First-principles data

Compound, Space group, Theory, Remark, Magnetic moment [μ_B/atom]
CsCa2Br5, I4/mcm, r2SCAN+rVV10, -, 0.00
monoclinic HfO2, P21/c, r2SCANh, -, 0.00
Ce2IrIn8, P4/mmm, PBE, -, 0.00
ScCrTe3, Fddd, r²SCAN, -, 0.60
Rb3Cr2Cl9, R3m, r2SCAN+U, -, 0.00
Rb3Cr4F12, P1, r2SCAN+U, -, 0.79
Ra3AsBr3, Pm-3m, r2SCAN+rVV10, -, 0.00
CuNiO2, R-3m, r²SCAN, -, 0.25
BaAuAlSi2, Imm2, r²SCAN, -, 0.00
CaAu4Cd2, I4/mmm, r²SCAN, -, 0.00
LaRu2Ga3, P6/mmm, r²SCAN, -, 0.00
BaPb(CO3)2, P-1, r2SCAN+rVV10, -, 0.00
NaLi2AlH6, C2/c, r²SCAN, -, 0.00
K3HTeO5, P1, r2SCAN+rVV10, -, 0.00
Mg2Ir5AlB2, P4/mbm, r²SCAN, -, 0.00
tau-Ni20Al3B6, -, r²SCAN, -, 0.00
HoVB4, P6/mmm, PBE, 4f moments left out, 0.00
UTa5Si3, Fmmm, PBE, -, 0.00
Mn2CrTi2N5, Cm, r2SCAN+rVV10, -, 0.00
WO3, R3c, r2SCAN+D4, -, 0.00
Na2PtSe2, C2/m, r2SCAN+rVV10, -, 0.00
Li5Mn2BiP2, I4/mmm, r2SCAN+rVV10, -, 0.00
TaMoBe4, F-43m, r²SCAN, -, 0.00
hexagonal HgO, P3_121, r2SCAN+D4, -, 0.00